clean (0001) facet of α-Al2O3, reaction AlCl3(TMEDA)* + 3 H* (on O) → Al vacancy holding 3 H + AlCl3(TMEDA)(g) (TMEDA = tetramethylethylenediamine) at a top Al atom (originally bonded to 3 O), periodic surface cell, 1.37 nm² in area
functional: RPBE//r²SCAN+rVV10
remark: not checked against measurements; a state may be metastable
desorption energy of the volatile etch product: 0.71 eV

HfO2(-111) (monoclinic, chlorinated surface, 9.2 Cl/nm²), reaction Hf(Me2amd)* + 3 Cl* → Hf vacancy + HfCl3(Me2amd)(g) (Me2amd = N,N'-dimethylacetamidinate) at a top Hf atom (originally bonded to 4 O and 3 Cl), periodic surface cell, 1.31 nm² in area
functional: r²SCAN+rVV10
remark: not checked against measurements; includes the strain of a crowded layer; may include a rearrangement of the surface
desorption energy of the volatile etch product: 2.23 eV

bare rutile TiO2(110), reaction Ti(CH3COO)4* + 4 H* (on O) → Ti vacancy holding 4 H + Ti(CH3COO)4(g) at a top Ti atom (originally bonded to 5 O), 1.15 nm² cell
functional: RPBE//r²SCAN+rVV10
remark: not checked against measurements; a state may be metastable; crowded by its periodic images; sensitive to the slab's thickness
desorption energy of the volatile etch product: -0.08 eV

LaF3(0001), reaction LaI2* + F* → La vacancy + LaFI2(g) at a top La atom (originally bonded to 9 F), 1.33 nm² cell
functional: r²SCAN+rVV10
remark: not checked against measurements
desorption energy of the volatile etch product: 6.64 eV

β-ZrF4(100) surface, reaction Zr(hfac)4* → Zr vacancy + Zr(hfac)4(g) at a top Zr atom (originally bonded to 6 F), periodic surface cell, 1.54 nm² in area
functional: ωB97M-V//r²SCAN+rVV10
remark: not checked against measurements; a state may be metastable; crowded by its periodic images
desorption energy of the volatile etch product: 1.95 eV

NiCl2(10-14), reaction NiBr2* → Ni vacancy + NiBr2(g) at a top Ni atom (originally bonded to 5 Cl), periodic surface cell, 1.44 nm² in area
functional: r²SCAN+rVV10
remark: not checked against measurements
desorption energy of the volatile etch product: 3.38 eV

F-terminated β-Ga2O3(010) (11.6 F/nm²), reaction Ga(CH3)3* → Ga vacancy + Ga(CH3)3(g) at a top Ga atom (originally bonded to 3 F and 2 O), periodic surface cell, 1.37 nm² in area
functional: r²SCAN+rVV10
remark: not checked against measurements; a state may be metastable; the surface is metastable, as it has a lower form
desorption energy of the volatile etch product: 2.62 eV

β-ZrF4(100) with one extra ZrF4 unit, reaction Zr(C2H5)* + 3 F* → ZrF3(C2H5)(g) at the added Zr atom (originally bonded to 6 F), periodic surface cell, 1.54 nm² in area
functional: RPBE//r²SCAN+rVV10
remark: not checked against measurements
desorption energy of the volatile etch product: -0.11 eV

fluorine-passivated wurtzite ZnO(10-10) with 11.9 fluorine atoms per nm², reaction Zn(hfac)* + F* → Zn vacancy + ZnF(hfac)(g) at a top Zn atom (originally bonded to 4 F and 1 O), periodic surface cell, 1.34 nm² in area
functional: r²SCAN+rVV10
remark: not checked against measurements; the surface is metastable, as it has a lower form
desorption energy of the volatile etch product: 2.63 eV

CoCl2(10-14), reaction Co(Me2amd)2* → Co vacancy + Co(Me2amd)2(g) (Me2amd = N,N'-dimethylacetamidinate) at a top Co atom (originally bonded to 5 Cl), periodic surface cell, 1.49 nm² in area
functional: r²SCAN+rVV10
remark: not checked against measurements; another spin state is close in energy
desorption energy of the volatile etch product: 2.88 eV

amorphous GaF3, reaction GaCl2* + F* → Ga vacancy + GaFCl2(g) at a top Ga atom (originally bonded to 5 F), 1.39 nm² cell
functional: HSE06-D3(BJ)//r²SCAN+rVV10
remark: not checked against measurements; a state may be metastable; one site of one small amorphous model
desorption energy of the volatile etch product: 2.52 eV

non-crystalline AlF3, reaction AlCl3* → Al vacancy + AlCl3(g) at a top Al atom (originally bonded to 5 F), periodic surface cell, 1.39 nm² in area
functional: rev-vdW-DF2//r²SCAN+rVV10
remark: not checked against measurements; a state may be metastable; one site of one small amorphous model
desorption energy of the volatile etch product: 2.79 eV